First-principles data

With r2SCAN+rVV10, we obtain for non-crystalline C:H (70 at.% C and 30 at.% H, mass density 2.425 g cm⁻³) (remark: a learned potential made the glass; the glass is under strong stress) a Cahill-Pohl minimum thermal conductivity at 300 K of 2.0 W/(m K), a Cahill-Pohl minimum thermal conductivity at high temperature of 4.8 W/(m K), a longitudinal speed of sound of 13.2 km/s and a transverse speed of sound of 7.73 km/s.
With r2SCAN+rVV10, we obtain for amorphous As38Se36Te26 (remark: a learned potential made the glass) a density of 4.83 g/cm³.
Calculations on non-crystalline Bi27.2Pb16O56.8 with r2SCAN+rVV10 (remark: a learned potential made the glass) yield a Cahill-Pohl minimum thermal conductivity at 300 K of 0.35 W/(m K), a Cahill-Pohl minimum thermal conductivity at high temperature of 0.36 W/(m K), a longitudinal speed of sound of 2.24 km/s and a transverse speed of sound of 1.24 km/s.
Calculations on non-crystalline Al22.8Bi17.2O60 with r2SCAN+rVV10 (remark: a learned potential made the glass) yield a mean Born charge (Al) of 2.82 e, a mean Born charge (Bi) of 3.91 e and a mean Born charge (O) of -2.19 e.
Calculations on glassy (SiO2)0.758(Al2O3)0.242 with r2SCAN+rVV10 (remark: a learned potential made the glass) yield a harmonic heat capacity (100 K) of 0.261 J/(g K), a harmonic heat capacity (150 K) of 0.418 J/(g K), a harmonic heat capacity (200 K) of 0.552 J/(g K), a harmonic heat capacity (250 K) of 0.663 J/(g K), a harmonic heat capacity (300 K) of 0.756 J/(g K) and a harmonic heat capacity (400 K) of 0.894 J/(g K).
Calculations on non-crystalline Si30.5Al3.4O66.1 with r2SCAN+rVV10 (remark: a learned potential made the glass; this method failed its lab check; its conductivities tend to be low) yield a Allen-Feldman thermal conductivity at 300 K of 0.934 W/(m K) and a thermal diffusivity at 300 K of 0.556 mm²/s.
With r2SCAN+rVV10, we obtain for non-crystalline Al24.3Ti7.1Hf6O62.6 (remark: a learned potential made the glass) an electronic dielectric constant of 3.65 and a static dielectric constant of 13.4.
With DFT-r2SCAN, we obtain for O-site S in non-crystalline Si2N2O (mean over sites) (remark: the same calculation in HSE06 failed its lab check in oxides; a learned potential made the glass) a transition level above valence band (+2/+1) of -1.04 eV, a transition level above valence band (+1/0) of -0.18 eV, a transition level above valence band (0/-1) of 3.24 eV and a transition level above valence band (+2/0) of -0.61 eV.
Calculations on amorphous Ta54Nb46 oxide with r2SCAN with HSE06's shift (remark: a learned potential made the glass) yield a calculated Tauc gap of 4.340 eV and a refractive index at 633 nm of 2.079.
Calculations on non-crystalline Zr17.4Bi8.7Ti8.7O65.2 with r2SCAN+rVV10 (remark: a learned potential made the glass) yield a harmonic heat capacity (500 K) of 0.462 J/(g K) and a harmonic heat capacity (600 K) of 0.477 J/(g K).
Calculations on non-crystalline AgSbSe (atomic ratio Ag:Sb:Se = 5:45:50) with r2SCAN+rVV10 (remark: a learned potential made the glass; its conductivities tend to be high) yield a Cahill-Pohl minimum thermal conductivity at 300 K of 0.27 W/(m K), a Cahill-Pohl minimum thermal conductivity at high temperature of 0.28 W/(m K), a longitudinal speed of sound of 2.35 km/s and a transverse speed of sound of 1.22 km/s.
With DFT-r2SCAN, we obtain for amorphous Cu71Zr29 (remark: a learned potential made the glass) a Kubo-Greenwood resistivity at 300 K of 156 μΩ cm.